r2SCAN+rVV10 gives a zero-bias junction of w-Zn0.67Mg0.33O(0001) with C-terminated TaC(111) on both sides (8 cation planes thick, ordered alloy with zigzag chains of the rarer cation, rock-salt TaC strained to fit the film, abrupt single-domain model, planes counted from the interface that the polarization points away from) (remark: not checked against measurements) an average Bader charge of the cations in cation plane 7 of 1.41 e and an average Bader charge of the cations in cation plane 8 of 1.36 e.
r2SCAN+rVV10 predicts that a wurtzite Al0.67Sc0.33N(0001) film sandwiched between two Mo(110) electrodes under short-circuit boundary conditions (8 cation planes thick, ordered alloy with zigzag chains of the rarer cation, bcc Mo strained to fit the film, abrupt single-domain model, polarized from bottom to top, with one N vacancy in the layer of cation plane 2 from the bottom, one per 83 Å², neutral cell, planes counted from the interface that the polarization points away from) (remark: not checked against measurements) has an average Bader charge of the cations in cation plane 7 of 2.22 e and an average Bader charge of the cations in cation plane 8 of 2.03 e.
r2SCAN+rVV10 predicts that a short-circuited stack of SrO-terminated SrRuO3(001) bottom electrode, tetragonal P4mm PbTiO3 (001) film and Ir(001) top electrode (17 cation planes thick, ending in TiO2, cubic perovskite SrRuO3 and fcc Ir strained to fit the film, abrupt single-domain model, polarized away from the top interface, planes counted from the interface that the polarization points away from) (remark: not checked against measurements) has an average Bader charge of the cations in cation plane 7 of 2.30 e, an average Bader charge of the cations in cation plane 8 of 1.43 e, an average Bader charge of the cations in cation plane 9 of 2.30 e, an average Bader charge of the cations in cation plane 10 of 1.43 e, an average Bader charge of the cations in cation plane 11 of 2.30 e and an average Bader charge of the cations in cation plane 12 of 1.43 e.
r2SCAN+rVV10 gives the Re(0001)/w-ZnO(0001)/Re(0001) junction in short circuit (8 cation planes thick, hcp Re strained to fit the film, single domain, planes counted from the interface that the polarization points away from) (remark: not checked against measurements; an interface reacted) an average Bader charge of the cations in cation plane 7 of 1.26 e and an average Bader charge of the cations in cation plane 8 of 1.01 e.